DFT results

LDA predicts that ZrO2, tetragonal, S.G. P42/nmc, cation sites 3.12% Ga and 3.12% Nb (stress-free, one quasi-random Zr30GaNbO64 cell) (remark: not checked against measurements) has a shortest edge of the pseudocubic cell of 5.022 Å, a middle edge of the pseudocubic cell of 5.029 Å and a longest edge of the pseudocubic cell of 5.109 Å. rev-vdW-DF2 gives a 6-atom Mo cluster on hydroxylated monoclinic HfO2(-111), with 2.3 terminal OH and 2.3 bridging OH per nm² (lowest form found, unreacted with the surface) (remark: the same calculation in r2SCAN+rVV10 missed its lab check; rests on an intact structure that is metastable against reacting with the surface) a binding energy per atom against isolated adatoms (positive if bound) of 2.63 eV, an energy to detach one atom as an isolated adatom of 3.78 eV, an energy per atom relative to the bulk metal of 2.32 eV, a binding energy per atom against free atoms (positive if bound) of 4.44 eV, an energy to split into adsorbed clusters of 4 and 2 atoms of 3.54 eV and an energy to split into adsorbed clusters of 3 and 3 atoms of 4.31 eV. LC-ωPBE-D3(BJ)/SMD//B3LYP-D4 predicts that the aqueous GeH2(SiH3)-OH + HCl reaction (Ge–O cleavage, SiGe cluster model) (3 further explicit waters, etchant at 1 mol/L, its parts already together, associative path) (remark: this method missed its lab check; the change with temperature is unreliable) has a log10 of the Eyring rate per bond in s⁻¹ (80 °C, 1 mol/L of preassociated etchant) of 8.0. r2SCAN+rVV10 gives a single Br atom on a freestanding h-BN monolayer with one N vacancy (the relaxed defect's two sides differ, and one is called the upper) (remark: r2SCAN+rVV10 missed the one such barrier measured) an energy relative to the free atom (at the transition state for passing through) of 2.55 eV, an energy relative to ½ Br2 (at the transition state for passing through) of 3.70 eV and an energy relative to an adatom on the pristine sheet (at the transition state for passing through) of 3.07 eV. HSE06 on r2SCAN geometries predicts that a Zn atom (neighbours O at 1.85, 1.95 and 2.01 Å; nearest metal Zn at 3.03 Å; 3.72 Å from the defect) at an O vacancy holding one H (charge 0; as H on metal; the missing O was bonded to 3 In and 1 Zn; nearest metals In at 2.0 Å, In at 2.1 Å, Zn at 2.4 Å, Zn at 3.2 Å and Zn at 3.2 Å) in amorphous InGaZnO_x (In/Ga/Zn molar ratio 2/1/3) (remark: not checked against measurements; a learned potential made the glass; it may ionize in a larger cell; the isotropic part lacks core polarization; this form is never the stable one in HSE06) has an isotropic ⁶⁷Zn hyperfine coupling of 138 MHz, a principal ⁶⁷Zn hyperfine value (smallest in size) of 129 MHz, a principal ⁶⁷Zn hyperfine value (middle in size) of 133 MHz and a principal ⁶⁷Zn hyperfine value (largest in size) of 152 MHz. RPBE predicts that Bi at the Cu/TaN coincidence phase boundary, (111) plane of Cu against the N-terminated (0001) plane of WC-type TaN (one solute atom per 0.66 nm², matched at 4:3 surface cells, rotated by 30°, TaN strained by -0.6% and -0.6%) (remark: not checked against measurements; an idealized interface, with no sites tried inside the TaN) has a segregation energy from a substitutional site in bulk Cu (negative if bound) (most stable site) of -0.01 eV. dielectric-dependent range-separated hybrid r2SCAN gives magnesium atom replacing molybdenum in a free-standing 2H-MoTe2 monolayer (remark: such values missed their lab check) a transition level above valence band (+1/0) of 0.18 eV, a transition level below conduction band (+1/0) of 1.72 eV, a transition level relative to the vacuum level (+1/0) of -5.22 eV, a transition level above valence band (0/-1) of 0.83 eV, a transition level below conduction band (0/-1) of 1.07 eV and a transition level relative to the vacuum level (0/-1) of -4.57 eV. PBE0-D3(BJ)//ωB97X-D3(BJ) predicts that the product complex of the gas-phase protolysis Rh(C2H4)2Cp + N2H4 → Rh(NH2NH)(C2H4)2 + CpH (singlet) (remark: not checked against measurements) has an enthalpy at 298 K relative to the separated reactants of 66.1 kJ/mol. HSE06-D3(BJ)//r2SCAN+rVV10 predicts that the etch step (*Ge)2(*GeBr)GeBr + HBr(g) → (*Ge)(*GeBr)GeBr2 + *GeH (HBr breaking the Ge-Ge back bond) on dimerized Ge(100)-(2×1) with one terminal Ge-Br bond per dimer atom (1.28 nm² cell) (remark: not checked against measurements) has an adsorption energy before reaction (negative if bound) of -0.23 eV and a reaction energy (from the separated reactants to the product) of 0.48 eV. r2SCAN on HSE06 geometries gives the germanium-fluorine pair (Ge_{Si}–F_{i}) in α-quartz silica (space group P3221) (charge 0, spin 1/2, about C1 symmetry) (remark: HSE06, which gave the structure, may spread the hole too far) a net spin on all the F atoms of 0.24 electrons, a net spin on all the Ge atoms of -0.01 electrons, a net spin on all the O atoms of 0.77 electrons and a net spin on all the Si atoms of -0.01 electrons. PBEsol predicts that the rutile modification of TiO2 ((001) film strained 25% of the way to the lattice of MoO2, space group I212121, the ideal rutile cell's axes a ≤ b, single domain at 0 K and fixed strain) (remark: the same calculation in r2SCAN+rVV10 missed its lab check; its symmetry isn't settled; undoped rutile TiO2 comes out much too soft) has a lowest principal static permittivity of 156, a middle principal static permittivity of 170 and a highest principal static permittivity of 443. r2SCAN molecular dynamics gives one impact of a neutral 5 eV H atom on clean Mo(110) surface (incident along the normal, aimed at a point 0.1 Å from the highest Mo atom, on a line that passes 0.10 Å from Mo at the top and 1.47 Å from Mo 2.1 Å below the top, slab at 0 K, depths below the host's highest atom, negative above it) (remark: one trajectory, not a mean; leaves out the loss to the electrons, which may be larger) a gain in potential energy (at 0.3 fs) of -0.64 eV, a gain in potential energy (at 2.1 fs) of -1.82 eV, a gain in potential energy (at 3.8 fs) of -2.00 eV, a gain in potential energy (at 5.9 fs) of 4.95 eV, a gain in potential energy (at 6.8 fs) of 0.89 eV and a gain in potential energy (at 8.7 fs) of -2.26 eV. DD-PBE0 + transition-state theory with r2SCAN prefactors predicts that V_O defect in amorphous In-Ga oxide, In/Ga = 2/1 (180-atom sample no. 8) (remark: a learned potential made the glass; not checked against measurements; the highest saddle's energy is only estimated) has an activation energy of the defect's diffusivity (charge +2, 100 to 400 °C) of 1.20 eV and a log10 of the diffusivity's Arrhenius prefactor in cm²/s (charge +2, 100 to 400 °C) of -1.5. rev-vdW-DF2 predicts that the band of the bend of NH bonded to C and two Cu (the 3rd highest in wavenumber of 4 such; one mode per cell) at the reacting site after the step aniline → NHPh* + H* (aniline dissociates at a bond to H) on bare Cu(111) (0.9 nm² cell) (remark: not checked against measurements; the product may have lower forms) has an infrared intensity (per cell, field normal to the surface) of 10 km/mol. r2SCAN predicts that an O atom (bonded to 1 In, 1 Ga and 1 Zn; to 2 In, 1 Ga and 1 Zn without the defect; 2.37 Å from the defect) at interstitial H (charge -1; as a hydroxyl; nearest metals In at 2.5 Å, Zn at 2.5 Å, In at 2.8 Å, Ga at 2.9 Å and In at 3.0 Å) in amorphous InGaZnO4 of low density (4.75 g/cm³) (remark: such values missed their lab check; a learned potential made the glass; metals trap two of the electrons, and in HSE06 such forms are almost never as stable as charge +1) has a quadrupole coupling C_Q of ¹⁷O of 5.15 MHz and a field-gradient asymmetry η of 0.42. ωB97X-D3(BJ) gives gaseous TaCl(OH)⁺ (triplet, cation of: chloro(hydroxo)tantalum) a zero-point energy of 0.387 eV. HSE06 on r2SCAN geometries gives cleavage on the (10-11) plane of Al2O3 (space group R-3c) (corundum-type structure, cut between atomic planes 0.44 Å apart, with O outermost on both sides) (remark: not checked against measurements) a relaxed work of separation (both faces together, in the 1×1 cell) of 4.54 J/m². transition-state theory on r2SCAN+rVV10 predicts that the reaction [C2F3O2]* + MoCl5 → Cl* + [C2F3O2]MoCl4 at a full inhibitor layer of CF3COOH (bound by CF3COOH + NH2* → C2O2F3* + NH3; 3.4 per nm²) on amorphous Si3N4 film surface with NH2 and NH site densities of 4.3 and 4.3 nm⁻², respectively (1.16 nm² cell, gas at 10 Pa) (remark: not checked against measurements; its edge-sharing tetrahedra may be unusually reactive; one patch of a glass that a learned potential made; the slab has a lower form; with estimated vibrations) has a log10 of the net rate per site in s⁻¹, ignoring competing reactions (250 °C) of -15.9, a log10 of the net rate per site in s⁻¹, ignoring competing reactions (400 °C) of -12.8 and a log10 of the net rate per site in s⁻¹, ignoring competing reactions (550 °C) of -10.8. r2SCAN on r2SCAN+rVV10 geometries predicts that an O atom (in ClMoO2; bonded to Mo) of reacted MoO2Cl2 (split into ClMoO2 (on Ge and Si) and Cl (on Si)) on bare Si0.5Ge0.5(100) in the p(2×2) buckled-dimer reconstruction (coverage 0.82 per nm²) (remark: one random arrangement of the alloy; other products may be lower) has a Bader charge of O (ground state) of -0.77 e. r2SCAN+rVV10 gives anatase TiO2:Sc,Mo (2 Sc and 1 Mo at Ti sites, 8-formula-unit cell) (lowest arrangement found, stress-free, space group Cm) (remark: not checked against measurements) a computed band gap of 2.3 eV. transition-state theory on rev-vdW-DF2//r2SCAN+rVV10 (no better than guessing on published processes) predicts that the initial uptake of methylsilane with no inhibitor on Si0.5Ge0.5(100)-(2×1), with one H on each dimer atom versus amorphous SiO2 with 4.1 OH per nm² (precursor at 10 Pa) (remark: this method missed its lab check on sticking probabilities; first steps on ideal surfaces, not a film's selectivity; one patch of a glass that a learned potential made; the slab has a lower form; this approach missed its lab check on selectivity) has a log10 of the uptake rate on H-terminated SiGe over that on SiO2 (400 °C) of -2.9, a log10 of the uptake rate on H-terminated SiGe over that on SiO2 (500 °C) of -2.3 and a log10 of the uptake rate on H-terminated SiGe over that on SiO2 (600 °C) of -1.8. LC-ωPBE-D3(BJ)/SMD//B3LYP-D4 with no outer waters predicts that complex formation in water (C2H4NO2⁻ + [Y(H2O)8]³⁺ ⇌ [Y(C2H4NO2)(H2O)6]²⁺ + 2 H2O) (ligand, in any protonation state: glycinate) (remark: the same calculation in ωB97M-V/SMD missed its lab check; the method's mean absolute error on like measurements is 8.8 log units) has a log10 of the binding constant at 25 °C of 11.3. CCSD(T)//ωB97X-D3(BJ) predicts that the gas-phase dissociation GeMe2Br → GeMeBr + CH3 (remark: not checked against measurements) has a bond dissociation energy at 0 K of 1.71 eV. LDA predicts that anatase TiO2 with 2 Ga for Ti and 1 O vacancy in 16 formula units (lowest arrangement found, stress-free, space group P2/m, the ideal anatase cell's axes a ≤ b) (remark: the same calculation in PBEsol on the r2SCAN+rVV10 structure missed its lab check; its symmetry isn't settled) has an optical permittivity along a of 6.32, an optical permittivity along b of 5.96 and an optical permittivity along c of 5.82. r2SCAN-D4//ωB97X-D3(BJ) gives the gas-phase dissociation SiMe3I → SiMe2I + CH3 (remark: not checked against measurements) a bond dissociation energy at 0 K of 3.55 eV. ωB97M-V//ωB97X-D3(BJ) predicts that gaseous Sn(SH)3 (name: tris(sulfanyl)tin) has a change in the cation's energy on relaxing from the neutral's geometry of -0.94 eV and a change in the anion's energy on relaxing from the neutral's geometry of -0.74 eV. r2SCAN on r2SCAN+rVV10 geometries predicts that one Xe atom in organosilicate glass (SiCOH) with CH2 as a quarter of its bridges (modelled as Si32C16O48H32) (remark: not checked against measurements; the glass is a bond-switching model) has a solution energy at the lowest site (from the free gas, negative if bound, median over 5 cells) of -0.10 eV. ωB97M-V//ωB97X-D3(BJ) predicts that gaseous WF2(OH) (name: difluoro(hydroxo)tungsten) (remark: a ground state's spin is unsure; spin-contaminated) has a change in the cation's energy on relaxing from the neutral's geometry of -0.86 eV. PBEsol (partly with r2SCAN force constants) + T-matrix and Boltzmann transport gives a vacancy on the C sublattice of 4H-silicon carbide (4H polytype, hexagonal (h) C site, charge +2, no free-carrier scattering, 1e20 defects/cm³) (remark: the same calculation in r2SCAN missed its lab check on dopants that give free carriers; the defect's scattering is probably a little low; from a small supercell, whose images affect the defect strongly; a lower structure may have been missed; this charge state may not be the stable one) a lattice thermal conductivity at 300 K (perpendicular to c) of 177 W/(m K) and a lattice thermal conductivity at 300 K (along c) of 157 W/(m K). r2SCAN+rVV10 predicts that polar orthorhombic (Pca21) HfO2 with Ce on 6.25% of the cation sites (clamped to the polar phase's (001) plane at -1% biaxial strain, in its own lowest orientation, one quasi-random Hf30Ce2O64 cell) (remark: not checked against measurements) has a computed band gap (counting any defect levels) of 2.4 eV. B2GP-PLYP-D3(BJ)//ωB97X-D3(BJ) predicts that IrH2⁻ formation by electron attachment to gas-phase IrH3 with loss of a neutral hydrogen atom (remark: not checked against measurements; a ground state's spin is unsure) has a thermochemical threshold energy at 0 K of 2.11 eV. binary-encounter-Bethe (BEB) theory on Hartree-Fock orbitals with an ωB97M-V threshold gives gaseous InH2(OH2) (name: aquadihydridoindium) (remark: not checked against measurements) a total electron-impact ionization cross section at 8 eV of 0.260 Å², a total electron-impact ionization cross section at 10 eV of 0.728 Å², a total electron-impact ionization cross section at 12 eV of 1.36 Å², a total electron-impact ionization cross section at 15 eV of 2.37 Å², a total electron-impact ionization cross section at 20 eV of 3.84 Å² and a total electron-impact ionization cross section at 30 eV of 5.75 Å².